formula, system, theory, remark, result
rock-salt-structured CaO with Ca-site Zn substitution (8 in 16 f.u.), "single stress-free SQS cell, P1", r2SCAN+rVV10, not checked against measurements, Ca effective coordination number 5.9; Δr_max(Ca) from the ideal site 0.15 Å; Δr_max(O) from the ideal site 0.55 Å
antipolar Pbca-Hf0.5Zr0.5O2 with 3.12% of the host cations replaced by calcium and 6.25% by tantalum, "zero external stress, random alloy modelled by one Zr15Hf14Ta2CaO64 SQS", r2SCAN+rVV10, -, effective coordination number of calcium 6.8; mean Ca bond length 2.300 Å; effective coordination number of oxygen 3.4; mean O bond length 2.133 Å